Relaxed structures from a DFT study of interstitial H near the interface of amorphous Y2O3 on amorphous SiO2

They can include metastable forms and reference structures, such as a clean host or a free molecule. Learned potentials proposed many of the starting structures, and made any amorphous part.

A periodic cell (HO130Si35Y40, charge -1), relaxed in r2SCAN:
206
Lattice="11 0 0 0 11 0 0 0 24.2653" pbc="T T T"
Y 1.255 0.89 0.014
Si 1.292 5.824 0.194
Y 9.105 6.607 0.37
O 10.427 2.224 0.51
O 10.829 5.197 0.502
Y 7.354 9.559 0.451
Si 4.307 0.793 0.628
O 7.001 7.462 0.571
O 1.326 7.363 0.747
O 8.795 0.172 1.022
O 2.456 5.072 1.023
O 5.704 0.17 1.088
O 5.528 4.468 1.227
Y 5.182 6.594 1.165
O 9.227 8.472 1.453
O 7.978 2.936 1.638
O 3.294 1.492 1.717
O 3.896 8.318 1.684
O 0.826 0.032 1.909
Y 3.767 3.643 2.17
Y 10.069 3.846 2.212
O 8.635 5.704 2.236
O 6.939 9.532 2.57
Y 7.238 0.956 2.688
Y 10.204 9.916 2.794
Y 2.166 7.123 2.859
O 5.618 2.528 3.068
Y 7.76 7.621 3.139
Y 6.962 4.318 3.159
O 5.972 6.381 3.272
Y 1.905 0.996 3.509
O 0.517 2.813 3.527
O 3.365 5.227 3.624
Y 4.947 9.4 3.654
O 0.589 5.832 3.824
O 0.903 8.714 3.849
O 8.977 0.406 4.012
O 8.825 3.7 4.253
O 9.122 8.685 4.444
O 6.212 0.22 4.528
O 3.507 7.911 4.482
O 3.472 10.783 4.479
O 3.031 2.58 4.727
Y 1.695 4.357 4.971
Y 5.149 2.037 5.149
Y 10.012 2.02 5.118
Y 10.609 7.293 5.075
Y 4.662 6.116 5.151
O 6.349 8.338 5.241
O 6.041 4.226 5.29
O 0.76 0.397 5.398
Y 2.25 9.371 5.595
Y 7.71 10.081 5.597
O 9.295 6.114 6.295
O 0.492 3.119 6.505
Y 7.955 4.431 6.476
O 2.991 5.439 6.505
O 8.331 2.217 6.58
Y 2.197 1.621 6.756
O 0.711 8.044 6.847
O 4.362 1.743 7.173
O 4.037 8.338 7.313
Y 6.265 7.887 7.499
O 2.37 10.624 7.526
O 6.558 10.677 7.501
O 8.339 8.584 7.77
O 6.51 5.748 7.873
Y 2.407 6.998 7.998
Y 9.846 6.779 8.31
Y 0.295 10.139 8.268
Y 7.65 1.337 8.412
Y 4.43 10.388 8.48
Y 10.905 3.325 8.609
O 9.006 4.528 8.602
O 0.757 5.499 8.758
O 9.943 1.177 8.853
O 2.101 2.404 8.901
Y 4.294 3.054 8.857
H 1.688 8.805 8.978
O 6.508 2.965 9.4
O 10.359 8.649 9.46
O 5.915 8.746 9.521
Y 7.192 4.995 9.846
O 4.596 1.22 9.929
Y 8.077 9.139 9.951
O 8.487 6.884 10.3
O 2.677 7.06 10.275
O 0.8 10.82 10.329
O 7.775 0.286 10.419
O 3.354 9.876 10.454
O 3.553 4.22 10.681
Y 1.567 5.284 10.744
Y 2.61 0.908 10.912
O 0.122 3.436 10.944
Y 1.203 8.716 10.949
Y 9.935 0.82 11.075
O 5.455 6.041 11.062
Y 4.587 8.187 11.219
Y 6.169 1.62 11.501
O 10.904 6.608 11.47
Si 9.313 6.497 11.658
Si 4.64 4.82 11.761
O 9.784 9.681 11.781
O 8.697 4.986 11.886
O 8.298 2.367 12.052
O 5.685 3.668 12.118
O 0.846 1.521 12.472
Si 0.454 3.06 12.505
O 6.205 9.141 12.539
O 4.15 1.059 12.615
O 2.933 8.468 12.817
Si 8.69 3.672 12.889
O 8.823 7.469 12.873
O 1.625 4.123 12.955
O 3.708 5.486 12.998
Si 9.45 8.954 13.165
O 10.194 3.438 13.448
Si 2.37 5.253 13.88
O 10.848 8.709 13.95
Si 6.771 9.779 13.893
O 6.182 0.34 14.019
O 1.307 6.478 14.024
O 8.404 9.893 13.953
Si 4.532 0.563 14.08
O 7.779 4.067 14.147
Si 3.35 8.688 14.343
O 3.976 10.146 14.578
O 4.364 7.531 14.928
Si 0.786 7.776 14.872
O 4.009 1.611 15.203
O 6.722 6.288 15.174
O 2.056 8.634 15.326
O 6.48 8.933 15.258
O 2.634 4.782 15.394
Si 7.282 4.81 15.471
Si 5.808 7.528 15.668
O 0.025 4.265 15.974
O 6.069 3.937 16.077
O 0.004 7.378 16.225
Si 1.572 4.198 16.467
O 8.521 4.841 16.538
Si 3.276 1.804 16.626
O 1.902 2.634 16.576
O 9.323 2.322 16.824
Si 9.764 3.876 16.918
O 2.808 0.437 17.34
O 6.824 1.671 17.296
O 5.705 7.417 17.306
Si 5.878 3.011 17.372
O 4.321 2.657 17.517
O 9.086 8.485 17.611
Si 10.568 7.858 17.698
Si 8.353 1.543 17.865
O 1.645 5.015 17.872
O 4.151 9.345 17.941
O 8.909 0.052 18.086
O 6.773 9.667 18.094
Si 5.541 8.652 18.346
O 0.543 8.921 18.441
O 10.281 4.066 18.458
Si 8.322 9.607 18.477
Si 3.432 10.635 18.579
O 6.349 3.838 18.686
O 10.56 6.574 18.651
Si 0.36 5.195 18.873
O 4.511 0.621 19.267
O 8.358 2.258 19.321
O 2.405 10.128 19.717
Si 7.174 3.179 19.918
O 5.563 8.4 19.948
Si 1.128 9.166 19.938
O 8.482 9.222 20.06
O 0.866 5.179 20.395
Si 5.01 1.101 20.721
O 6.155 2.24 20.743
O 1.437 7.762 20.705
O 7.788 4.339 20.828
O 0.065 9.987 20.849
O 3.309 5.942 21.04
Si 1.737 6.249 21.253
O 8.405 6.852 21.351
Si 5.449 9.168 21.4
O 5.655 10.784 21.367
O 3.758 1.746 21.5
Si 8.294 8.46 21.458
O 5.902 6.026 21.599
Si 7.449 5.595 21.784
Si 4.42 5.721 22.202
O 4.152 8.786 22.164
O 6.888 8.826 22.198
Si 10.707 9.969 22.434
O 4.476 4.111 22.537
O 9.416 8.922 22.574
Si 3.684 2.708 22.809
O 1.371 6.07 22.808
O 10.239 0.414 23.019
O 8.027 1.754 23.317
O 7.79 5.162 23.294
O 1.005 9.68 23.295
O 2.248 2.687 23.434
O 4.097 6.562 23.516
O 4.78 2.073 23.911
Y 2.897 8.645 23.926
Y 6.805 3.309 24.107
O 3.329 10.823 24.086
Si 9.284 1.268 24.157

A periodic cell (HO130Si35Y40, net moment 1 μB), relaxed in r2SCAN:
206
Lattice="11 0 0 0 11 0 0 0 24.2653" pbc="T T T"
Y 1.253 0.936 0.022
Si 1.264 5.867 0.181
Y 9.101 6.65 0.435
Y 7.337 9.615 0.442
O 10.816 5.224 0.529
Si 4.319 0.863 0.605
O 10.451 2.258 0.586
O 6.987 7.508 0.635
O 1.278 7.408 0.725
O 8.766 0.232 1.014
O 5.746 0.271 1
O 2.441 5.167 1.06
O 5.547 4.538 1.241
Y 5.153 6.653 1.167
O 9.177 8.556 1.433
O 7.973 3.039 1.703
O 3.841 8.339 1.721
O 3.341 1.526 1.751
O 0.866 0.028 1.917
Y 3.787 3.696 2.119
Y 10.13 3.935 2.339
O 8.673 5.819 2.37
O 6.841 9.62 2.58
Y 7.165 1.035 2.653
Y 2.131 7.023 2.823
Y 10.184 9.957 2.757
O 5.585 2.63 3.135
Y 7.655 7.713 3.132
Y 6.966 4.397 3.214
O 5.904 6.421 3.3
Y 1.921 1.026 3.506
O 0.494 2.767 3.628
O 3.336 5.152 3.691
O 0.527 5.643 3.737
O 0.765 8.565 3.734
Y 4.863 9.398 3.738
O 8.93 0.493 3.925
O 8.85 3.814 4.386
O 9.079 8.733 4.41
O 6.133 0.31 4.519
O 3.399 7.87 4.494
O 3.355 10.702 4.553
O 2.991 2.511 4.923
Y 10.427 7.104 4.911
Y 1.7 4.307 5.049
Y 9.935 1.979 5.193
Y 5.16 2.129 5.222
Y 4.618 6.153 5.215
O 0.764 0.316 5.343
O 6.357 8.346 5.274
O 6.011 4.295 5.371
Y 1.955 9.26 5.443
Y 7.744 10.22 5.45
O 9.073 6.333 6.421
Y 7.912 4.475 6.529
O 0.746 7.665 6.542
O 8.098 2.242 6.562
O 0.487 2.991 6.584
O 3.019 5.363 6.591
Y 2.111 1.448 6.758
O 4.311 1.46 7.211
O 4.149 8.24 7.391
Y 6.434 7.968 7.495
O 6.58 10.445 7.46
O 2.013 10.321 7.674
O 6.585 5.83 7.982
Y 2.342 6.964 7.966
Y 10.654 10.078 8.295
Y 7.674 1.182 8.365
Y 9.942 6.713 8.383
O 8.78 8.796 8.44
Y 4.534 10.34 8.379
O 9.051 4.505 8.617
H 2.169 9.987 8.592
Y 10.907 3.26 8.686
Y 4.283 2.912 8.84
O 0.825 5.335 8.785
O 2.103 2.189 8.949
O 9.836 1.225 9.006
O 0.481 8.217 9.084
O 6.492 2.892 9.374
O 5.826 8.766 9.543
O 4.589 1.085 9.929
Y 7.222 4.932 9.861
O 3.121 9.756 10.181
O 2.69 7.029 10.282
O 0.615 10.711 10.293
O 8.562 6.847 10.368
Y 7.746 9.052 10.425
O 7.716 0.226 10.508
O 3.602 4.165 10.632
Y 2.508 0.825 10.822
Y 1.613 5.229 10.765
O 0.164 3.408 10.986
Y 1.192 8.663 11.025
O 5.473 6.029 11.064
Y 4.469 8.081 11.125
Y 9.847 0.771 11.17
Y 6.136 1.605 11.491
O 10.944 6.554 11.504
O 9.784 9.454 11.642
Si 4.654 4.793 11.736
Si 9.362 6.41 11.717
O 8.74 4.908 11.923
O 8.271 2.318 12.097
O 5.697 3.658 12.132
O 6.331 9.086 12.404
O 0.845 1.442 12.453
Si 0.479 2.992 12.536
O 4.086 0.977 12.558
O 2.987 8.521 12.784
Si 8.704 3.606 12.94
O 3.672 5.481 12.928
O 1.643 4.052 13.008
O 8.878 7.373 12.957
Si 9.512 8.87 13.125
O 10.208 3.326 13.479
O 10.955 8.727 13.842
Si 6.83 9.768 13.784
O 8.475 9.909 13.806
O 6.195 0.311 13.863
Si 2.379 5.23 13.877
Si 4.535 0.539 14.024
O 1.326 6.472 13.997
O 7.81 4.04 14.19
Si 3.408 8.68 14.325
O 4.048 10.123 14.586
Si 0.828 7.781 14.843
O 4.435 7.524 14.865
O 6.556 8.935 15.149
O 4.063 1.598 15.154
O 6.79 6.309 15.16
O 2.114 8.608 15.299
O 2.671 4.82 15.398
Si 7.319 4.827 15.496
Si 5.87 7.549 15.632
O 0.055 4.296 15.977
O 6.082 3.994 16.1
O 10.981 7.472 16.17
O 1.928 2.628 16.476
Si 1.608 4.197 16.456
Si 3.306 1.805 16.57
O 8.555 4.87 16.559
O 9.342 2.35 16.831
Si 9.797 3.899 16.93
O 2.831 0.45 17.301
O 6.838 1.717 17.294
O 5.739 7.487 17.264
Si 5.88 3.048 17.379
O 4.324 2.677 17.468
O 9.085 8.516 17.62
Si 10.573 7.901 17.675
Si 8.362 1.589 17.879
O 1.699 4.984 17.874
O 4.161 9.382 17.945
O 8.919 0.097 18.096
O 6.783 9.717 18.079
Si 5.556 8.698 18.337
O 0.535 8.962 18.434
O 10.321 4.076 18.466
Si 8.329 9.652 18.482
O 10.614 6.583 18.574
Si 3.433 10.675 18.571
O 6.317 3.865 18.709
Si 0.403 5.21 18.856
O 4.485 0.682 19.27
O 8.35 2.316 19.33
O 2.397 10.169 19.7
Si 7.156 3.22 19.94
O 5.575 8.442 19.941
Si 1.112 9.22 19.935
O 8.477 9.277 20.063
O 0.884 5.227 20.382
Si 4.988 1.145 20.731
O 1.399 7.819 20.718
O 6.148 2.269 20.763
O 0.058 10.059 20.842
O 7.753 4.386 20.857
O 3.307 6.042 21.035
Si 1.728 6.307 21.25
O 8.403 6.908 21.34
Si 5.441 9.203 21.401
O 5.628 10.82 21.364
O 3.744 1.796 21.522
Si 8.293 8.515 21.462
O 5.898 6.106 21.633
Si 7.445 5.662 21.798
Si 4.405 5.799 22.204
O 4.151 8.815 22.177
O 6.885 8.875 22.206
Si 10.704 10.038 22.43
O 4.444 4.185 22.514
O 9.412 8.992 22.572
Si 3.67 2.783 22.812
O 1.357 6.077 22.8
O 10.249 0.482 23.035
O 8.077 1.879 23.334
O 7.799 5.251 23.314
O 1.005 9.743 23.285
O 2.247 2.754 23.476
O 4.064 6.614 23.531
O 4.769 2.18 23.928
Y 2.876 8.703 23.943
Y 6.833 3.391 24.124
O 3.335 10.888 24.081
Si 9.304 1.339 24.183

A periodic cell (HO130Si35Y40, charge +1), relaxed in HSE06:
206
Lattice="11 0 0 0 11 0 0 0 24.2653" pbc="T T T"
Si 1.243 5.92 0.185
Y 9.045 6.654 0.365
O 10.358 2.272 0.493
O 10.793 5.277 0.524
Y 7.288 9.605 0.47
Si 4.237 0.842 0.668
O 1.278 7.453 0.746
O 6.948 7.529 0.665
O 8.716 0.228 1.005
O 2.409 5.202 1.048
O 5.595 0.159 1.163
O 5.51 4.544 1.212
Y 5.12 6.653 1.154
O 9.166 8.53 1.414
O 7.925 3.019 1.671
O 3.854 8.384 1.667
O 3.26 1.548 1.784
O 0.753 0.11 1.905
Y 3.734 3.721 2.064
Y 10.026 3.904 2.191
O 8.609 5.764 2.245
Y 7.135 1.07 2.639
O 6.942 9.629 2.639
Y 10.102 9.982 2.692
Y 2.092 7.136 2.848
O 5.539 2.651 3.099
Y 7.7 7.67 3.124
Y 6.915 4.399 3.176
O 5.926 6.422 3.27
Y 1.874 1.038 3.47
O 0.45 2.845 3.547
Y 4.847 9.471 3.532
O 3.317 5.162 3.643
O 0.579 5.879 3.889
O 0.852 8.804 3.897
O 8.903 0.534 3.956
O 8.778 3.86 4.323
O 3.524 7.896 4.392
O 9.088 8.781 4.413
O 6.06 0.356 4.466
O 3.309 10.73 4.46
O 2.913 2.509 4.899
Y 1.661 4.355 5.021
Y 9.871 2.165 5.104
Y 4.599 6.122 5.137
Y 10.543 7.335 5.076
H 0.176 10.493 5.124
Y 5.066 2.171 5.176
O 6.337 8.393 5.224
O 0.509 0.354 5.408
O 6.003 4.292 5.361
Y 7.595 10.216 5.363
Y 2.346 9.199 5.642
O 9.23 6.293 6.437
O 0.46 3.01 6.535
Y 7.928 4.542 6.541
O 2.934 5.498 6.501
O 8.262 2.263 6.619
O 0.771 7.996 6.727
Y 2.137 1.504 6.836
O 4.316 1.563 7.205
O 4.034 8.311 7.287
Y 6.255 8.035 7.438
O 6.663 10.45 7.429
O 2.185 10.472 7.57
O 6.623 5.927 7.924
Y 2.311 6.97 8.067
Y 7.661 1.226 8.399
O 9.028 8.912 8.422
Y 0.084 9.967 8.388
Y 9.946 6.752 8.451
Y 4.33 10.349 8.493
Y 10.873 3.273 8.648
O 9.037 4.542 8.623
O 0.828 5.343 8.765
O 9.891 1.168 8.947
O 2.103 2.237 8.947
Y 4.299 2.916 8.897
O 6.505 2.943 9.309
O 0.594 8.116 9.256
O 5.803 8.758 9.493
Y 7.213 4.979 9.835
O 4.587 1.105 9.96
O 2.767 6.999 10.327
Y 7.804 9.114 10.273
O 8.555 6.89 10.361
O 3.232 9.757 10.387
O 0.7 10.65 10.399
O 7.707 0.272 10.461
O 3.587 4.18 10.635
Y 1.602 5.219 10.76
Y 2.531 0.822 10.901
O 0.149 3.421 10.947
Y 9.871 0.755 11.114
O 5.495 5.992 11.081
Y 4.567 8.072 11.193
Y 1.321 8.627 11.172
Y 6.148 1.571 11.547
O 10.931 6.513 11.5
O 9.697 9.483 11.622
Si 4.649 4.771 11.745
Si 9.349 6.413 11.71
O 8.694 4.917 11.872
O 8.286 2.308 12.074
O 5.669 3.605 12.102
O 0.816 1.472 12.427
O 6.414 9.079 12.373
Si 0.452 3.02 12.502
O 4.104 0.951 12.594
O 3.053 8.428 12.836
Si 8.686 3.616 12.9
O 1.63 4.067 12.968
O 3.695 5.438 12.959
O 8.903 7.358 12.966
Si 9.51 8.865 13.099
O 10.193 3.382 13.441
O 0.012 8.714 13.718
Si 6.869 9.726 13.785
O 6.217 0.265 13.856
Si 2.379 5.21 13.879
O 8.508 9.866 13.871
Si 4.563 0.492 14.049
O 1.342 6.463 14.001
O 7.782 4.043 14.142
Si 3.429 8.632 14.379
O 4.073 10.076 14.595
Si 0.822 7.789 14.803
O 4.425 7.479 14.956
O 6.548 8.887 15.132
O 4.106 1.548 15.178
O 6.791 6.276 15.195
O 2.098 8.608 15.298
O 2.654 4.776 15.391
Si 7.321 4.787 15.481
Si 5.883 7.516 15.671
O 0.068 4.239 15.99
O 6.095 3.935 16.073
O 10.917 7.539 16.099
O 1.956 2.577 16.467
Si 1.618 4.138 16.462
O 8.566 4.81 16.526
Si 3.333 1.762 16.581
O 9.361 2.305 16.848
Si 9.804 3.854 16.932
O 2.852 0.407 17.3
O 6.856 1.681 17.296
O 5.768 7.473 17.302
Si 5.899 3.009 17.365
O 4.347 2.636 17.478
Si 10.561 7.894 17.637
O 9.062 8.475 17.651
Si 8.374 1.55 17.887
O 1.713 4.903 17.89
O 4.156 9.341 17.998
O 8.93 0.061 18.105
O 6.776 9.709 18.104
Si 5.564 8.679 18.369
O 0.515 8.945 18.418
O 10.306 4.058 18.47
O 10.662 6.553 18.487
Si 8.323 9.629 18.494
Si 3.422 10.645 18.586
O 6.348 3.846 18.677
Si 0.407 5.177 18.839
O 4.456 0.657 19.299
O 8.349 2.272 19.34
O 2.362 10.162 19.697
Si 7.16 3.196 19.918
Si 1.091 9.2 19.913
O 5.595 8.426 19.975
O 8.463 9.269 20.079
O 0.843 5.231 20.381
Si 4.994 1.131 20.735
O 6.123 2.28 20.742
O 1.411 7.81 20.701
O 7.755 4.358 20.843
O 0.035 10.025 20.832
O 3.27 5.97 21.056
Si 1.701 6.298 21.245
O 8.366 6.889 21.324
Si 5.463 9.211 21.413
O 5.673 10.821 21.359
Si 8.28 8.493 21.46
O 3.761 1.754 21.568
O 5.865 6.046 21.602
Si 7.418 5.635 21.76
Si 4.386 5.752 22.206
O 4.173 8.861 22.204
O 6.892 8.867 22.235
Si 10.672 10.011 22.409
O 4.45 4.145 22.576
O 9.418 8.93 22.567
Si 3.675 2.737 22.848
O 1.323 6.134 22.805
O 10.169 0.447 23.007
O 7.957 1.824 23.335
O 7.76 5.244 23.287
O 0.971 9.768 23.283
O 2.251 2.726 23.506
O 4.065 6.608 23.51
Y 2.856 8.717 23.898
O 4.756 2.128 23.992
Si 9.223 1.312 24.132
Y 6.781 3.408 24.091
O 3.247 10.895 24.128
Y 1.179 0.942 24.248

A periodic cell (HO130Si35Y40, charge +1), relaxed in HSE06:
206
Lattice="11 0 0 0 11 0 0 0 24.2653" pbc="T T T"
Si 1.229 5.879 0.151
O 10.393 2.258 0.491
O 10.76 5.268 0.495
Y 9.021 6.661 0.478
Y 7.276 9.616 0.491
Si 4.272 0.881 0.627
O 1.285 7.413 0.698
O 6.95 7.516 0.681
O 8.714 0.233 0.97
O 2.35 5.121 1.038
O 5.675 0.269 1.073
O 5.523 4.556 1.249
Y 5.129 6.662 1.196
O 9.131 8.548 1.478
O 3.284 1.585 1.736
O 7.966 3.057 1.747
O 3.827 8.351 1.713
O 0.788 0.092 1.88
Y 3.748 3.741 2.085
Y 10.075 3.877 2.119
O 8.641 5.762 2.41
O 6.828 9.63 2.612
Y 7.138 1.072 2.654
Y 10.148 9.982 2.744
Y 2.071 7.098 2.82
O 5.544 2.671 3.116
Y 7.631 7.729 3.196
Y 6.936 4.396 3.294
O 5.897 6.411 3.329
Y 1.846 1.094 3.446
O 0.385 2.855 3.544
O 3.28 5.209 3.641
O 0.741 8.653 3.735
Y 4.843 9.461 3.703
O 0.515 5.804 3.833
O 8.907 0.515 3.873
O 6.128 0.393 4.527
O 3.372 7.96 4.477
O 9.047 8.796 4.458
O 3.339 10.815 4.457
O 8.544 3.631 4.72
O 2.885 2.567 4.864
Y 1.62 4.37 5.008
Y 10.44 7.25 4.997
Y 9.951 1.987 5.119
Y 4.996 2.154 5.142
Y 4.519 6.187 5.156
O 6.317 8.413 5.232
O 0.686 0.385 5.267
Y 1.969 9.4 5.409
O 5.877 4.321 5.457
Y 7.717 10.33 5.461
O 9.126 6.266 6.406
O 2.849 5.524 6.508
O 0.454 3.034 6.555
O 8.619 1.075 6.749
Y 2.081 1.473 6.745
Y 7.773 4.566 6.678
O 0.615 8.023 6.68
O 4.273 1.529 7.181
O 4.089 8.233 7.432
O 6.328 10.401 7.4
Y 6.293 8.093 7.45
O 2.108 10.413 7.516
H 9.528 1.189 7.946
Y 2.27 7.066 7.975
O 6.751 6.062 8.052
Y 0.027 9.929 8.256
Y 7.179 1.086 8.373
Y 9.868 6.769 8.382
O 8.893 8.924 8.381
Y 4.231 10.296 8.374
O 6.55 3.216 8.542
Y 10.993 3.404 8.64
O 9.09 4.524 8.627
O 10.047 1.213 8.826
Y 4.32 2.966 8.801
O 0.827 5.428 8.774
O 2.163 2.209 8.963
O 0.505 8.155 9.246
O 5.848 8.832 9.553
Y 7.226 4.961 9.846
O 4.898 1.181 9.868
O 2.738 7.107 10.307
Y 7.816 9.088 10.316
O 0.688 10.718 10.314
O 7.759 0.315 10.376
O 8.584 6.89 10.358
O 3.227 9.866 10.383
O 3.561 4.26 10.543
Y 2.536 0.892 10.819
Y 1.603 5.338 10.761
O 0.171 3.478 10.928
Y 9.911 0.777 11.061
O 5.499 6.073 11.053
Y 4.557 8.14 11.147
Y 1.302 8.715 11.125
O 5.792 3.614 11.633
Si 4.679 4.795 11.61
O 10.945 6.574 11.567
Y 6.191 1.444 11.659
Si 9.363 6.444 11.72
O 9.74 9.562 11.668
O 8.722 4.941 11.889
O 8.308 2.314 12.039
O 0.835 1.498 12.364
O 6.429 9.196 12.375
Si 0.477 3.051 12.47
O 4.137 0.997 12.593
O 3.059 8.448 12.815
Si 8.707 3.62 12.882
O 1.663 4.081 12.936
O 8.864 7.421 12.935
O 3.812 5.316 12.953
Si 9.528 8.899 13.128
O 10.212 3.377 13.421
O 0.016 8.677 13.749
Si 6.885 9.761 13.82
O 6.222 0.309 13.907
Si 2.466 5.173 13.86
O 8.524 9.899 13.907
O 1.456 6.452 13.998
Si 4.55 0.515 14.066
O 7.739 4.004 14.094
Si 3.445 8.635 14.357
O 4.092 10.081 14.573
Si 0.872 7.758 14.804
O 4.444 7.477 14.924
O 6.559 8.88 15.13
O 4.061 1.564 15.179
O 6.801 6.259 15.167
O 2.124 8.621 15.287
O 2.718 4.705 15.364
Si 7.331 4.768 15.454
Si 5.895 7.5 15.659
O 0.107 4.216 15.933
O 6.117 3.922 16.076
O 10.989 7.472 16.109
Si 1.646 4.146 16.447
O 8.609 4.788 16.453
Si 3.34 1.762 16.619
O 1.967 2.584 16.555
O 9.395 2.289 16.829
Si 9.846 3.838 16.885
O 2.872 0.39 17.308
O 6.894 1.687 17.311
O 5.789 7.448 17.287
Si 5.933 3.009 17.383
O 4.384 2.621 17.491
Si 10.6 7.89 17.628
O 9.118 8.512 17.588
O 1.722 4.99 17.826
Si 8.415 1.563 17.9
O 4.191 9.319 17.958
O 8.949 0.071 18.141
O 6.814 9.678 18.084
O 10.354 4.064 18.414
Si 5.593 8.66 18.359
O 0.567 8.932 18.401
O 10.634 6.565 18.512
Si 8.36 9.618 18.483
Si 3.461 10.611 18.58
O 6.379 3.859 18.684
Si 0.426 5.201 18.808
O 4.512 0.612 19.276
O 8.409 2.326 19.329
O 2.416 10.119 19.699
Si 7.192 3.203 19.928
Si 1.119 9.189 19.909
O 5.606 8.425 19.965
O 8.506 9.21 20.052
O 0.899 5.214 20.335
Si 5.025 1.109 20.717
O 6.178 2.23 20.704
O 1.396 7.797 20.704
O 0.068 10.039 20.807
O 7.738 4.357 20.887
O 3.3 6.028 21.056
Si 1.718 6.285 21.233
O 8.396 6.865 21.349
Si 5.491 9.188 21.422
O 5.669 10.802 21.378
O 3.788 1.772 21.503
Si 8.324 8.47 21.459
O 5.886 6.086 21.661
Si 7.43 5.636 21.814
Si 4.392 5.78 22.226
O 4.223 8.809 22.236
O 6.936 8.865 22.219
Si 10.708 10.011 22.389
O 4.437 4.164 22.525
O 9.467 8.924 22.545
Si 3.672 2.752 22.788
O 1.318 6.059 22.774
O 10.197 0.443 22.989
O 8.016 1.897 23.327
O 7.77 5.242 23.34
O 1.014 9.768 23.254
O 2.235 2.703 23.41
O 4.043 6.585 23.558
O 4.754 2.168 23.934
Y 2.881 8.709 23.928
Si 9.254 1.308 24.114
Y 6.795 3.407 24.149
O 3.296 10.891 24.117
Y 1.22 0.926 24.227
